Computed values

formula	space group	method	result
KSrNb2O6	P4/mmm	SevenNet-0 (machine-learned potential)	elastic constant C44 65.91 GPa; ν (Hill average) 0.288; v_L (polycrystal) 7.470 km s⁻¹; aggregate shear-wave velocity V_S 4.074 km s⁻¹; Θ_D (elastic) 568.4 K
LaScPd2Ga2	P-3m1	MACE-MPA-0 (machine-learned potential)	elastic constant C44 16.16 GPa; ν (Hill average) 0.354
Hg2Cd4SeTe5	P3m1	PBEsol	elastic constant C44 11.24 GPa; ν (Hill average) 0.358; v_L (polycrystal) 3.033 km s⁻¹; aggregate shear-wave velocity V_S 1.427 km s⁻¹; Θ_D (elastic) 148.6 K
Cu3NbSe3Te	R3m	PET-OMAD-S+D3(BJ) (machine-learned potential)	elastic constant C44 31.02 GPa; ν (Hill average) 0.263; v_L (polycrystal) 3.485 km s⁻¹; aggregate shear-wave velocity V_S 1.978 km s⁻¹; Θ_D (elastic) 236.8 K
La3Zn2	I4/mmm	MACE-MPA-0 (machine-learned potential)	elastic constant C44 23.63 GPa; ν (Hill average) 0.276; v_L (polycrystal) 3.113 km s⁻¹; aggregate shear-wave velocity V_S 1.731 km s⁻¹; Θ_D (elastic) 187.7 K
AlH3	R-3c	PBEsol	elastic constant C44 57.78 GPa; ν (Hill average) 0.060; v_L (polycrystal) 8.084 km s⁻¹; aggregate shear-wave velocity V_S 5.531 km s⁻¹; Θ_D (elastic) 897.8 K
Cd3BeN2O	P4/mmm	SevenNet-0 (machine-learned potential)	elastic constant C44 26.93 GPa; ν (Hill average) 0.372; v_L (polycrystal) 4.792 km s⁻¹; aggregate shear-wave velocity V_S 2.162 km s⁻¹; Θ_D (elastic) 307.7 K
Nb2V3Fe	R-3m	HSE06	elastic constant C44 92.41 GPa; ν (Hill average) 0.329; v_L (polycrystal) 6.703 km s⁻¹; aggregate shear-wave velocity V_S 3.381 km s⁻¹; Θ_D (elastic) 465.4 K
Ta4SiC2Sb	P-6m2	SevenNet-l3i5 (machine-learned potential)	elastic constant C44 62.10 GPa; ν (Hill average) 0.352; v_L (polycrystal) 4.541 km s⁻¹; aggregate shear-wave velocity V_S 2.167 km s⁻¹; Θ_D (elastic) 294.1 K
HfScZn2	Fm-3m	HSE06	elastic constant C44 89.33 GPa; ν (Hill average) 0.253; v_L (polycrystal) 4.651 km s⁻¹; aggregate shear-wave velocity V_S 2.673 km s⁻¹; Θ_D (elastic) 334.9 K
Pt4AuCu	P4/mmm	PET-MAD-S 1.6 (machine-learned potential)	elastic constant C44 45.68 GPa; ν (Hill average) 0.380; v_L (polycrystal) 3.745 km s⁻¹; aggregate shear-wave velocity V_S 1.647 km s⁻¹; Θ_D (elastic) 223.9 K
Sr2PdPt	R3m	PET-MAD-S 1.6 (machine-learned potential)	elastic constant C44 8.46 GPa; ν (Hill average) 0.322; v_L (polycrystal) 2.851 km s⁻¹; aggregate shear-wave velocity V_S 1.460 km s⁻¹; Θ_D (elastic) 150.5 K
Sc2Tl2SSe3	P3m1	PET-OMAD-S (machine-learned potential)	elastic constant C44 26.17 GPa; ν (Hill average) 0.273; v_L (polycrystal) 3.549 km s⁻¹; aggregate shear-wave velocity V_S 1.982 km s⁻¹; Θ_D (elastic) 227.2 K
Cd3Be2Se2Te3	R3m	PET-OMAD-S (machine-learned potential)	elastic constant C44 15.43 GPa; ν (Hill average) 0.345; v_L (polycrystal) 3.581 km s⁻¹; aggregate shear-wave velocity V_S 1.743 km s⁻¹; Θ_D (elastic) 194.7 K
HfPdZnSi2	I-4m2	PET-OMat-S (machine-learned potential)	elastic constant C44 51.90 GPa; ν (Hill average) 0.344; v_L (polycrystal) 4.963 km s⁻¹; aggregate shear-wave velocity V_S 2.422 km s⁻¹; Θ_D (elastic) 324.2 K
CsBaSb	P4/nmm	PET-OMat-S+D3(BJ) (machine-learned potential)	elastic constant C44 3.95 GPa; ν (Hill average) 0.305; v_L (polycrystal) 2.222 km s⁻¹; aggregate shear-wave velocity V_S 1.177 km s⁻¹; Θ_D (elastic) 105.5 K
ordered Sn0.6Si0.3Ge0.1	R3m	PET-OMAD-S (machine-learned potential)	elastic constant C44 19.55 GPa; highest zone-center phonon frequency of the computed cell 350.8 cm^-1; enthalpy of mixing ΔH_mix from the R3m end members Sn3Ge2 and Sn3Si2 4.187 meV/atom; ν (Hill average) 0.304; empirically estimated Vickers hardness 3.494 GPa; v_L (polycrystal) 4.043 km s⁻¹
La2AsO2	I4/mmm	SevenNet-l3i5 (machine-learned potential)	elastic constant C44 19.37 GPa; ν (Hill average) 0.281; v_L (polycrystal) 3.871 km s⁻¹; aggregate shear-wave velocity V_S 2.135 km s⁻¹; Θ_D (elastic) 256.5 K
Sn3Ge2CPb2	R3m	PET-MAD-S 1.6 (machine-learned potential)	elastic constant C44 11.88 GPa; highest zone-center phonon frequency of the computed cell 583.5 cm^-1; ν (Hill average) 0.347; v_L (polycrystal) 3.119 km s⁻¹; aggregate shear-wave velocity V_S 1.510 km s⁻¹; Θ_D (elastic) 164.4 K
Al5P2As2Sb	R3m	MACE-MPA-0 (machine-learned potential)	elastic constant C44 30.85 GPa; ν (Hill average) 0.314; empirically estimated Vickers hardness 5.124 GPa; v_L (polycrystal) 6.114 km s⁻¹; aggregate shear-wave velocity V_S 3.186 km s⁻¹; Θ_D (elastic) 371.8 K
Y3PdAl5	P-62m	PET-MAD-S 1.6 (machine-learned potential)	elastic constant C44 72.75 GPa; ν (Hill average) 0.213; v_L (polycrystal) 5.678 km s⁻¹; aggregate shear-wave velocity V_S 3.430 km s⁻¹; Θ_D (elastic) 411.6 K
SrRhSi	P4/nmm	PET-OMat-S (machine-learned potential)	elastic constant C44 30.79 GPa; ν (Hill average) 0.216; v_L (polycrystal) 4.596 km s⁻¹; aggregate shear-wave velocity V_S 2.766 km s⁻¹; Θ_D (elastic) 313.5 K
W5TiAl2	P-4m2	PET-OMAD-S (machine-learned potential)	elastic constant C44 91.69 GPa; ν (Hill average) 0.288; v_L (polycrystal) 5.123 km s⁻¹; aggregate shear-wave velocity V_S 2.794 km s⁻¹; Θ_D (elastic) 374.3 K
Sr3BiBr3	Pm-3m	SG4	elastic constant C44 10.58 GPa; ν (Hill average) 0.244; v_L (polycrystal) 3.282 km s⁻¹; aggregate shear-wave velocity V_S 1.910 km s⁻¹; Θ_D (elastic) 188.1 K